First-principles data

According to r2SCAN meta-GGA, an O atom (bonded to 3 In; 3.99 Å from the defect) at interstitial H (charge -1; as H on metal; nearest metals Zn at 1.7 Å, In at 1.9 Å, Zn at 2.6 Å, In at 3.2 Å and In at 3.3 Å) in amorphous In-Ga-Zn-O (In:Ga:Zn = 5:1:3) (remark: such values missed their lab check; a learned potential made the glass; usually not the lowest form at this charge; includes a lasting rearrangement of the glass) has a ¹⁷O quadrupole coupling constant (C_Q) of 4.03 MHz and a η (EFG) of 0.26.
At the HSE06 on r²SCAN geometries level, an O atom (bonded to 3 Ga and 1 Zn; 2.92 Å from the defect) at interstitial H (charge +1; as a hydroxyl; nearest metals Zn at 2.5 Å, Ga at 2.5 Å, Ga at 2.6 Å, Zn at 2.6 Å and Ga at 2.7 Å) in amorphous In-Ga-Zn-O (In:Ga:Zn = 1:4:1) (remark: such values missed their lab check; a learned potential made the glass) shows a ¹⁷O quadrupole coupling constant (C_Q) of 4.10 MHz.
According to r2SCAN meta-GGA, an O atom (bonded to 4 In; 3.50 Å from the defect) at interstitial H (charge -1; as H on metal; nearest metals Zn at 1.7 Å, In at 1.9 Å, Zn at 2.8 Å, Zn at 3.0 Å and Zn at 3.4 Å) in amorphous In-Zn mixed oxide with a molar In-to-Zn ratio of 2:1 (remark: such values missed their lab check; a learned potential made the glass; usually not the lowest form at this charge; includes a lasting rearrangement of the glass) has a ¹⁷O quadrupole coupling constant (C_Q) of -2.60 MHz and a η (EFG) of 0.34.
At the r2SCAN meta-GGA level, an O atom (neighbours Ga at 1.76 Å (which has 3 O), Zn at 1.97 Å (4 O), Zn at 2.02 Å (5 O); 2.72 Å from the defect) at an O vacancy holding one H (charge +1; as H on metal; the missing O was bonded to 2 Ga and 1 Zn; nearest metals Ga at 1.7 Å, Zn at 2.1 Å, Ga at 2.4 Å, Zn at 3.5 Å and Zn at 3.6 Å) in amorphous In-Ga-Zn-O (In:Ga:Zn = 1:1:2) (remark: such values missed their lab check; a learned potential made the glass) shows a ¹⁷O quadrupole coupling constant (C_Q) of -4.20 MHz and a η (EFG) of 0.25.
At the HSE06 on r²SCAN geometries level, an O atom (bonded to 1 In, 1 Ga and 1 Zn; to 1 In, 2 Ga and 1 Zn without the defect; 2.69 Å from the defect) at an O vacancy holding one H (charge -1; as H on metal; the missing O was bonded to 3 Ga; nearest metals Ga at 1.7 Å, Ga at 2.0 Å, Ga at 2.2 Å, Ga at 3.0 Å and Zn at 3.3 Å) in amorphous InGaZnO$_4$ quenched at 3 K/ps (remark: such values missed their lab check; a learned potential made the glass; metals trap two of the electrons, and in HSE06 such forms are almost never as stable as charge +1) shows a ¹⁷O quadrupole coupling constant (C_Q) of 4.45 MHz.
According to LAK on r²SCAN geometries, an O atom (bonded to 2 In and 1 Ga at 1.90 to 2.13 Å) in amorphous In-Ga-Zn-O (In:Ga:Zn = 3:2:1) (quenched structure 5, no defects) (remark: such values missed their lab check; a learned potential made the glass) has a ¹⁷O quadrupole coupling constant (C_Q) of 4.82 MHz.
According to LAK on r²SCAN geometries, an O atom (bonded to 1 In, 1 Ga and 1 Zn; 3.72 Å from the defect) at an O vacancy with one H 3.6 Å away (charge -1; as H on metal; the missing O was bonded to 2 In and 1 Zn; the metals nearest to the vacant site are In at 1.6 Å, In at 2.1 Å, In at 2.2 Å, Zn at 2.6 Å and Zn at 3.1 Å) in amorphous In-Ga-Zn-O (In:Ga:Zn = 3:1:1) (remark: such values missed their lab check; a learned potential made the glass; it may ionize in a larger cell; metals trap two of the electrons, and in HSE06 such forms are almost never as stable as charge +1) has a ¹⁷O quadrupole coupling constant (C_Q) of 3.93 MHz.
According to HSE06 on r²SCAN geometries, an O atom (bonded to 1 Ga and 3 Zn; 3.24 Å from the defect) at interstitial H (charge +1; as a hydroxyl; nearest metals Ga at 2.2 Å, Ga at 2.4 Å, Zn at 2.5 Å, Zn at 2.7 Å and Zn at 2.9 Å) in amorphous Ga-Zn mixed oxide with a molar Ga-to-Zn ratio of 1:2 (remark: such values missed their lab check; a learned potential made the glass) has a ¹⁷O quadrupole coupling constant (C_Q) of -3.71 MHz.
According to r2SCAN meta-GGA, an O atom (bonded to 2 In and 1 Ga; 2.46 Å from the defect) at interstitial H (charge -1; as H on metal; nearest metals In at 1.8 Å, Ga at 1.9 Å, Ga at 2.6 Å, In at 2.7 Å and Ga at 3.2 Å) in amorphous In-Ga mixed oxide with a molar In-to-Ga ratio of 1:2 (remark: such values missed their lab check; a learned potential made the glass; usually not the lowest form at this charge) has a ¹⁷O quadrupole coupling constant (C_Q) of 4.37 MHz and a η (EFG) of 0.40.
At the LAK on r²SCAN geometries level, an O atom (bonded to 2 Ga and 1 Zn at 1.82 to 1.98 Å) (the higher in coupling of 2 such) in amorphous Ga-Zn mixed oxide with a molar Ga-to-Zn ratio of 2:1 (quenched structure 8, no defects) (remark: such values missed their lab check; a learned potential made the glass) shows a ¹⁷O quadrupole coupling constant (C_Q) of 5.61 MHz.
At the r2SCAN meta-GGA level, an O atom (bonded to 3 In; 2.59 Å from the defect) at an O vacancy holding one H (charge +1; as H on metal; the missing O was bonded to 2 In and 2 Ga; nearest metals Ga at 1.9 Å, In at 2.3 Å, Ga at 2.4 Å, In at 2.5 Å and Ga at 3.4 Å) in amorphous In-Ga oxide (In:Ga = 3:1) (remark: such values missed their lab check; a learned potential made the glass; the structure isn't a minimum in HSE06; includes a lasting rearrangement of the glass) shows a ¹⁷O quadrupole coupling constant (C_Q) of 4.81 MHz and a η (EFG) of 0.41.
At the r2SCAN meta-GGA level, an O atom (bonded to 1 Ga and 2 Zn; 3.56 Å from the defect) (the lower in coupling of 2 such) at an O vacancy holding one H (charge +1; as H on metal; the missing O was bonded to 2 Ga and 1 Zn; nearest metals Ga at 1.8 Å, Zn at 2.0 Å, Ga at 2.8 Å, Ga at 3.5 Å and Ga at 3.6 Å) in amorphous Ga-Zn mixed oxide with a molar Ga-to-Zn ratio of 1:1 (remark: such values missed their lab check; a learned potential made the glass) shows a ¹⁷O quadrupole coupling constant (C_Q) of 3.77 MHz and a η (EFG) of 0.10.
At the LAK on r²SCAN geometries level, an O atom (bonded to 1 In and 2 Ga at 1.88 to 2.21 Å) in amorphous In-Ga-Zn-O (In:Ga:Zn = 2:1:1) (quenched structure 8, no defects) (remark: such values missed their lab check; a learned potential made the glass) shows a ¹⁷O quadrupole coupling constant (C_Q) of 5.02 MHz.
According to LAK on r²SCAN geometries, an O atom (bonded to 1 Ga and 3 Zn; 2.96 Å from the defect) at an O vacancy with one H 3.6 Å away (charge -1; as H on metal; the missing O was bonded to 4 Zn; the metals nearest to the vacant site are Zn at 1.6 Å, In at 1.6 Å, Zn at 1.9 Å, Zn at 3.3 Å and Zn at 3.5 Å) in amorphous In-Ga-Zn-O (In:Ga:Zn = 1:3:6) (remark: such values missed their lab check; a learned potential made the glass; metals trap two of the electrons, and in HSE06 such forms are almost never as stable as charge +1; the sign means little, as η is near 1) has a ¹⁷O quadrupole coupling constant (C_Q) of -1.94 MHz.
At the HSE06 on r²SCAN geometries level, an O atom (bonded to 3 In and 1 Zn; to 2 In and 1 Zn without the defect; 2.93 Å from the defect) at interstitial H (charge -1; as a hydroxyl; nearest metals Zn at 2.4 Å, Zn at 2.4 Å, In at 2.6 Å, Zn at 2.7 Å and In at 2.9 Å) in amorphous In-Zn oxide (In:Zn = 1:5) (remark: such values missed their lab check; a learned potential made the glass; it may ionize in a larger cell; metals trap two of the electrons, and in HSE06 such forms are almost never as stable as charge +1) shows a ¹⁷O quadrupole coupling constant (C_Q) of 2.95 MHz.
At the r²SCAN with semicore states level, an O atom (bonded to 2 In and 2 Zn at 1.93 to 2.19 Å) in amorphous In-Ga-Zn-O (In:Ga:Zn = 5:1:6) (quenched structure 6, no defects) (remark: such values missed their lab check; a learned potential made the glass) shows a ¹⁷O quadrupole coupling constant (C_Q) of 1.52 MHz.